DFT results

## Ge3N4 (I-43d), neutral Ge vacancy, 28-atom cell
PBE results
mean outward shift of the defect site's first shell of neighbours: 0.013 Å
largest shift of a host atom: 0.098 Å

## Bi2O2Te, (101) surface slab, approximately 8 Å thick, indexed in the ordered unit cell, with Sb on the outermost Bi sites
r²SCAN+D3(BJ) results
electron affinity: 3.75 eV

## Sn2Sb2Te5 (Cm, No. 8)
r²SCAN results
remark: doubtful: it includes the strain energy of another functional's geometry
formation energy: -0.15 eV per atom

## ScInN2 (C2/m, No. 12)
PBEsol results
electron effective mass: 0.58 electron masses

## TiPtSe2Te2 (P3m1, No. 156), Bi_Te defect (site 2 of 4), x_Bi = 25%
PBE results
density of states within about 0.4 eV of the Fermi level: 0.466 states/eV per atom

## 1T-SnSe2 (P-3m1, No. 164), 2D slab, thickness 1 layer
PBE+D3(BJ) results
ionization energy: 5.96 eV

## MnPSe3 (C2/m, No. 12), 2D slab, N = 2 layers
r²SCAN+rVV10 results
remark: not the ground state
magnetic moment: 1.00 μB per atom

## Ca2CrMoO8 (I-4m2)
r²SCAN results
remark: doubtful
density: 3.425 g/cm³
mean distance to the nearest neighbour: 1.823 Å
lattice constant a: 7.318 Å
lattice constant c: 6.447 Å
mean distance from Cr to its 4 nearest neighbours: 1.656 Å
mean distance from Mo to its 4 nearest neighbours: 1.767 Å

## zinc-blende ZnSe
PBE results
remark: doubtful
static dielectric constant: 10.8
observed: static permittivity = 9.1 (clamped)

## PbMg2IBr5 (Pm)
PBEsol+D3(BJ) results
hole mass (harmonic mean over directions): 0.790 m_e
energy of mixing from PbMg2I6 and PbMg2Br6 in the R3m structure: 13.44 meV/atom

## MgHg4Te5 (I-4m2, No. 119), (1 0 0) surface plane, 6.9 Å thick film
PBEsol results
mean distance to the nearest neighbour: 2.771 Å
distance between the film's outermost nuclei: 5.104 Å
shortest distance between two atoms: 2.734 Å

## layered hexagonal AlN (P6_3/mmc, No. 194), (10-10) surface plane, 5.7 Å thick film
PBE+D3(BJ) results
ionization energy: 5.06 eV
observed: AlN (P63mc): ionisation energy = 9.5 eV (air-exposed epitaxial film, unchanged after sputter and anneal, synchrotron ARUPS)

## PtHg2GaPb2 (R-3m, No. 166)
PBE results
lattice constant a: 4.727 Å
lattice constant c: 24.52 Å
density: 11.34 g/cm³
mean distance to the nearest neighbour: 2.924 Å
shortest distance between two atoms: 2.916 Å

## MgZn2As2P4 (P-42m, No. 111)
PBE results
theoretical band gap: 0.00 eV

## AlAg3 (Pm-3m, No. 221)
PBE+D3(BJ) results
density of states within about 0.4 eV of the Fermi level: 0.315 states/eV per atom

## Y3GaO6 (R3)
SevenNet-l3i5 (machine-learned potential) results
transverse speed of sound in a polycrystal: 3.261 km/s
elastic Debye temperature: 456.3 K

## NaC (I41/acd), (110) surface, 7.2 Å film
PBE results
mean distance to the nearest neighbour: 1.898 Å
distance between the film's outermost nuclei: 5.741 Å
shortest distance between two atoms: 1.262 Å

## B1 TiC, W_Ti defect, substitution level 1/16
r²SCAN results
substitution energy: 1.15 eV

## HfSnS4 (Imma, No. 74), (1 1 0) surface plane, 7.7 Å thick film
PET-OMat-S (machine-learned potential) results
surface energy: 0.36 J/m²

## rock-salt InAs (Fm-3m, No. 225)
PBEsol results
theoretical band gap: 0.00 eV
observed: InAs (sphalerite, F-43m): band gap = 0.36 eV (at Γ)

## Ta4WC5 (Immm, No. 71)
PET-MAD-S 1.6 (machine-learned potential) results
formation energy: -0.54 eV per atom

## GaAl5P3As3 (P3m1)
GFN1-xTB (tight binding) results
elastic constant C44: 27.83 GPa
Poisson's ratio (Hill average): 0.289
Vickers hardness (empirical estimate): 4.991 GPa

## Ga3Al2P5 (R3m, No. 160), (11-20) surface plane, 7.8 Å thick film
PBE results
electron affinity: 4.20 eV

## Ag3IBr2 (P-3m1, No. 164)
GFN1-xTB (tight binding) results
theoretical widest gap near the Fermi level: 1.685 eV
theoretical gap between filled and empty levels: 1.685 eV